Compound, Space group, Theory, Remark, Result
SrPdSnGe₂, No. 107, r2SCAN meta-GGA, -, stiffness matrix element C11 98.4 GPa; stiffness matrix element C12 62.4 GPa; stiffness matrix element C13 60.2 GPa; stiffness matrix element C33 104 GPa; stiffness matrix element C44 27.4 GPa; stiffness matrix element C66 25.8 GPa
Hf6NiTe2, P-62m, r2SCAN meta-GGA, -, stiffness matrix element C11 226 GPa; stiffness matrix element C12 91.7 GPa; stiffness matrix element C13 87.9 GPa; stiffness matrix element C33 202 GPa; stiffness matrix element C44 77.8 GPa
V₂Te₃, No. 11, r2SCAN meta-GGA, -, stiffness matrix element C11 85.3 GPa; stiffness matrix element C12 27.3 GPa; stiffness matrix element C13 29.9 GPa; stiffness matrix element C22 97.8 GPa; stiffness matrix element C23 34.9 GPa; stiffness matrix element C33 76.0 GPa
BaPd₂O₄, No. 88, r2SCAN meta-GGA, -, stiffness matrix element C11 105 GPa; stiffness matrix element C12 77.6 GPa; stiffness matrix element C13 82.4 GPa; stiffness matrix element C33 250 GPa; stiffness matrix element C44 34.3 GPa; stiffness matrix element C66 31.6 GPa
C₁₂H₁₆I₃KMnO₁₅, No. 1, r²SCAN+U+rVV10, -, stiffness matrix element C11 38.5 GPa; stiffness matrix element C12 11.2 GPa; stiffness matrix element C13 14.3 GPa; stiffness matrix element C22 50.5 GPa; stiffness matrix element C23 20.6 GPa; stiffness matrix element C33 37.4 GPa
Ca2Mn2N3, C2/m, r2SCAN meta-GGA, -, stiffness matrix element C44 40.3 GPa; stiffness matrix element C55 70.5 GPa; stiffness matrix element C66 68.7 GPa; stiffness matrix element C15 -7.4 GPa; stiffness matrix element C25 11.3 GPa; stiffness matrix element C35 10.7 GPa
C9H10ClNO, P-1, r²SCAN+rVV10, -, stiffness matrix element C45 2.9 GPa; stiffness matrix element C46 -2.5 GPa; stiffness matrix element C56 -1.3 GPa
MoF₅ (molybdenum(V) fluoride), No. 57, r²SCAN+U+rVV10, -, stiffness matrix element C11 19.4 GPa; stiffness matrix element C12 10.0 GPa; stiffness matrix element C13 11.1 GPa; stiffness matrix element C22 21.7 GPa; stiffness matrix element C23 12.7 GPa; stiffness matrix element C33 36.7 GPa
Sr₃Al₂SnGe, No. 44, r2SCAN meta-GGA, -, stiffness matrix element C44 24.0 GPa; stiffness matrix element C55 28.8 GPa; stiffness matrix element C66 33.0 GPa
Ca₂Pd₂Si, No. 43, r2SCAN meta-GGA, -, stiffness matrix element C11 105 GPa; stiffness matrix element C12 61.6 GPa; stiffness matrix element C13 48.0 GPa; stiffness matrix element C22 103 GPa; stiffness matrix element C23 47.7 GPa; stiffness matrix element C33 99.7 GPa
Ba₂CuGa₃, No. 25, r2SCAN meta-GGA, -, stiffness matrix element C44 15.1 GPa; stiffness matrix element C55 19.1 GPa; stiffness matrix element C66 20.0 GPa
BaCu3Sb2, C2/m, r2SCAN meta-GGA, elastically unstable, stiffness matrix element C46 18.5 GPa